Calculated properties

Within rev-vdW-DF2, Cu in place of one Ta atom 3.3 Å below the N-terminated ε-TaN(10-11) surface is found to have a distance from Cu to the nearest Ta of 2.82 Å.